At the r²SCAN level, a Zn atom (bonded to 4 O; 3.96 Å from the defect) at an O vacancy holding two H (charge +2; as one H on metal and a hydroxyl; the missing O was bonded to 1 In, 1 Ga and 2 Zn; nearest metals Ga at 1.8 Å, In at 2.1 Å, Zn at 2.4 Å, Zn at 2.5 Å and In at 3.5 Å) in a-InGaZnO₄ (cooling rate 270 K/ps) (remark: such values missed their lab check; a learned potential made the glass) shows a quadrupole coupling C_Q of ⁶⁷Zn of 23.8 MHz and a field-gradient asymmetry η of 0.36.